Simulation summary

| formula | symmetry | case | theory | maximum atom-resolved spin moment [Bohr magnetons] |
|---|---|---|---|---|
| GaAlN2 | Cm | neutral Al vacancy (site 3 of 3), 24-atom cell | r2SCAN | 0.273 |